[r2SCAN+D3(BJ)-ATM] Al₂InN₃ [R3, No. 146], tin dopant on an aluminum site (site 2 of 2), sublattice concentration 1/8: theoretical largest eigenvalue gap in the neighborhood of the Fermi level = 1.654 eV, theoretical energy gap between occupied and unoccupied states = 0.000 eV
[r2SCAN] Pb₃Li₈ [C2/m, No. 12], (1 1 0)-oriented surface, film 12.1 angstroms in thickness: specific surface energy = 0.7 J/m2
[r2SCAN+SOC] Hf5IrGa2 [Fmmm], neutral Xe interstitial, 32-atom cell: density of electronic states g(E) within roughly 0.4 eV on either side of the Fermi level = 0.794 states/eV per atom
[HSE06] ordered Si₀.₅Ge₀.₂₅Sn₀.₂₅ [P2/m, No. 10], (1 0 0)-oriented surface, H-passivated thin film, t = 6.7 Å: electron affinity = 3.7 eV